Computed values

r2SCAN run on N₄YZr₄ (space group I4/m), (001) slab, 9.1 Å thick finished: specific surface energy = 1.56 J m⁻²
TM run on BeHgS₂ (space group Pna2₁), (100) slab, 16.0 Å thick (remark: doubtful: it includes the strain energy of another functional's geometry) finished: specific surface energy = 0.40 J m⁻²
PBEsol run on Rh₆Ta₇ (space group R-3m), (10-11) slab, 8.8 Å thick finished: specific surface energy = 2.94 J m⁻²
PBEsol run on Al₂Ir (space group P-62m), (10-10) slab, 18.4 Å thick finished: specific surface energy = 2.04 J m⁻²
HSE06 run on Sb₅Sc₆Te (space group C2/m), (010) slab, 12.3 Å thick (remark: doubtful: it includes the strain energy of another functional's geometry) finished: specific surface energy = 1.20 J m⁻²
r2SCAN run on W3GaAl3Ge2 (space group C2), (001) surface, 13.3 Å film finished: specific surface energy = 2.05 J m⁻²
SevenNet-0 (machine-learned potential) run on Ga₂IrLa₅ (space group Pbam), (010) slab, 6.0 Å thick finished: specific surface energy = 0.55 J m⁻²
r2SCAN run on BNi₆Y₂ (space group Fm-3m), (111) slab, 8.9 Å thick finished: specific surface energy = 1.40 J m⁻²
r2SCAN+D3(BJ) run on SrPdZnSn2 (space group P4/nmm), (100) surface, 9.1 Å film finished: specific surface energy = 1.02 J m⁻²
r2SCAN+rVV10 run on Au₂Mg₄Ni (space group R-3m), (10-10) slab, 6.4 Å thick finished: specific surface energy = 1.32 J m⁻²
r2SCAN+SOC run on MgPd₄ScSn₂ (space group R-3m), (11-20) slab, 11.4 Å thick (remark: doubtful: it includes the strain energy of another functional's geometry) finished: specific surface energy = 1.08 J m⁻²
Stillinger-Weber (force field) run on Cd₂SeTe₂Zn (space group Cmc2₁), (100) slab, 6.6 Å thick finished: specific surface energy = 0.63 J m⁻²
rev-vdW-DF2 run on Ge₂Hf₂NbTa (space group Immm), (001) slab, 22.0 Å thick (remark: doubtful: it includes the strain energy of another functional's geometry) finished: specific surface energy = 2.07 J m⁻²
HSE06 run on Cr₅V₄ (space group I4/mmm), (110) slab, 6.1 Å thick (remark: doubtful: it includes the strain energy of another functional's geometry) finished: specific surface energy = 3.31 J m⁻²
PBEsol run on Hf₂InZn (space group P4/mmm), (110) slab, 4.3 Å thick finished: specific surface energy = 1.66 J m⁻²
PBEsol run on Fe₂Pd₃Pt₄ (space group C2/m), (001) slab, 15.4 Å thick finished: specific surface energy = 2.29 J m⁻²